Simulation summary

| formula | space group | method | polycrystalline shear wave velocity [km/s] | Debye temperature (elastic) [K] |
|---|---|---|---|---|
| RuRhCrFeP4 | Pm | MACE-MPA-0 (machine-learned potential) | 3.439 | 487.7 |
| InAl$_{2}$Sb$_{3}$ | Cmc2$_{1}$, No. 36 | r2SCAN | 2.459 | 258.5 |
| Rh6Ni5Pt3 | Amm2 | PET-OMat-S (machine-learned potential) | 2.736 | 383.5 |
| Ta5Nb3Si6 | Amm2 | SevenNet-l3i5 (machine-learned potential) | 2.087 | 278.5 |
| Al$_{4}$RuCo$_{7}$Ta$_{4}$ | P-43m, No. 215 | PET-OMat-S (machine-learned potential) | 2.800 | 393.4 |
| PdTa$_{3}$ | Cmmm, No. 65 | PBEsol | 2.034 | 266.3 |
| beryllium mercury zinc sulfide (Be<sub>2</sub>HgZnS<sub>4</sub>) | Cm | PBEsol | 2.717 | 345.5 |
| Ga$_{4}$InSc$_{3}$O$_{12}$ | C2/m, No. 12 | PBEsol | 3.848 | 574.9 |